Calculated properties

HSE run on orthorhombic Cr₂SiO₄ in Fddd, No. 70, (001)-oriented surface, terminated by 2 O over Cr₂Si, from the bulk band edges finished: electron affinity = 2.42 eV
r²SCAN run on orthorhombic perovskite CaTiO₃, (001)-oriented surface, terminated by 2 O over O, from the bulk band edges finished: electron affinity = 3.70 eV
r²SCAN+U run on tetragonal barium yttrium iron oxide BaYFe₂O₅ in P4/mmm, No. 123, (103)-oriented surface, terminated by O over Fe, O, YO₀.₅ (out of YO) and O, from the bulk band edges finished: electron affinity = 3.45 eV
HSE run on triclinic C₁₄H₂₀CuN₄O₁₂Zn in P1̄, No. 2, (102̄)-oriented surface, terminated by a half layer of H₄O₂ over HO, from the bulk band edges finished: electron affinity = 3.44 eV
r²SCAN run on triclinic K₂In₂B₂P₄O₁₆(OH)₂ in P1̄, No. 2, (011)-oriented surface, terminated by O over K, from the bulk band edges finished: electron affinity = 2.15 eV
r²SCAN+rVV10 run on laurionite-type Ba(OH)I, (001)-oriented surface, terminated by I over H, from the bulk band edges finished: electron affinity = 1.63 eV
r²SCAN+rVV10 run on Te3SeO8 in P-1, (100) surface, ending in O over O, half a plane of Te and SeO, from the bulk band edges finished: electron affinity = 3.15 eV
HSE run on orthorhombic rubidium platinum arsenide Rb₂PtAs₂ in Cmcm, No. 63, (110)-oriented surface, terminated by Rb over As and Rb, from the bulk band edges (remark: The ionisation energy lies outside the usual range, so it may be wrong) finished: electron affinity = 0.80 eV
HSE run on hexagonal BaZn(BO₃)F in P6̄, No. 174, (112̄0)-oriented surface, terminated by O over O and BaZnBF, from the bulk band edges finished: electron affinity = 1.99 eV
r²SCAN run on rhombohedral barium hafnium ruthenium oxide Ba₄HfRu₃O₁₂ in R3̄m, No. 166, (101̄1)-oriented surface, terminated by Hf over Ba, from the bulk band edges finished: electron affinity = 3.29 eV
r²SCAN+rVV10 run on orthorhombic barium magnesium hafnium selenide Ba₂MgHfSe₅ in Cmc2₁, No. 36, (010)-oriented surface, terminated by a half layer of Se over Mg, from the bulk band edges finished: electron affinity = 4.95 eV
r²SCAN run on triclinic BaGa₂SiS₆ in P1, No. 1, (010)-oriented surface, terminated by S over Ga, from the bulk band edges finished: electron affinity = 4.06 eV